First-principles data

We ran vdW-DF2 on a 2D form of S2Se2SnV [No. 12] (1 layer) and found that its electronic DOS in a window of about ±0.2 eV centered on the Fermi energy is 0.511 states/eV per atom, its DOS spin polarization near EF is 63.68 % and its largest local magnetic moment (spin contribution) is 1.076 μB.

We ran r2SCAN on Ni(Pt) in orthorhombic PtSi [No. 62] (1 in 16) (remark: doubtful: it includes the strain energy of another functional's geometry) and found that its energy of substitution is 0.43 eV.